{"formula": "amorphous In-Ga-Zn oxide (In:Ga:Zn = 3:2:1)", "case": "O atom (of a hydroxyl; neighbours In at 2.26 Å (which has 6 O), In at 2.28 Å (7 O), In at 2.39 Å (6 O), In at 2.54 Å (6 O); H at 0.981 Å; 0.98 Å from the defect) at interstitial H (charge +1; as a hydroxyl; nearest metals In at 2.6 Å, In at 2.7 Å, In at 2.7 Å, Ga at 2.8 Å and In at 3.0 Å)", "xc": "r2SCAN ΔSCF", "remark": "a learned potential made the glass; without the cell's charged background, about 0.2 eV higher per unit of positive charge", "O 1s XPS binding energy shift vs. the mean over O atoms in the defect-free film [eV]": 1.21}
{"formula": "hydroxylated m-ZrO2(-111) slab with 4.5 bridge-bonded OH per nm² of surface", "case": "O atom (bonded to C, and to Zr of the surface) of intact adsorbed CoCp(CO)2, coverage 0.75 × 10¹⁴ cm⁻²", "xc": "r2SCAN ΔSCF on r2SCAN+rVV10 geometries", "remark": "not checked against measurements; less sure, as electrons probably drifted into a level that the hole pulls down", "core-level O 1s binding-energy shift (relative to O bonded to C in gaseous CoCp(CO)2) [eV]": -0.35, "final-state (screening) part of the O 1s shift (relative to O bonded to C in gaseous CoCp(CO)2) [eV]": -1.14}
{"formula": "amorphous Al2O3/amorphous InGaZnO4 heterostructure", "case": "O atom (bonded to 1 H at 1.00 Å and 3 Ga at 1.95 to 2.12 Å; bonded to the added H; 4.1 Å into the amorphous InGaZnO4 from the interface) at N on O's site with added H (charge +6; 3.7 Å into the amorphous InGaZnO4 from the interface) in a stack", "xc": "HSE06 ΔSCF", "remark": "atoms' shifts narrowly missed their lab check; one small model of the interface; includes a wider rearrangement of the stack; an unsure alignment; atoms move off their sites", "ΔEB(O 1s) referenced to the average line position inside the a-InGaZnO4 layer without the defect [eV]": 3.56}
{"formula": "HfO2 (monoclinic, (001) orientation) on SiO2 (amorphous)", "case": "O atom (bonded to 2 Si at 1.63 to 1.98 Å and 1 Hf at 2.16 Å; 2.5 Å from the defect's centre; 0.7 Å into the amorphous SiO2 from the interface) at interstitial H (charge -1; 3.1 Å into the amorphous SiO2 from the interface) in a stack", "xc": "PBEsol ΔSCF on HSE06 geometries", "remark": "atoms' shifts narrowly missed their lab check; one small model of the interface; includes this model's interface dipole", "O 1s CLS vs. the average BE in the defect-free m-HfO2 interior [eV]": 0.68, "initial-state contribution to the O 1s core-level shift relative to the average line inside defect-free monoclinic HfO2 [eV]": -0.11, "final-state term of ΔEB(O 1s) relative to the mean EB inside defect-free monoclinic HfO2 [eV]": 0.79}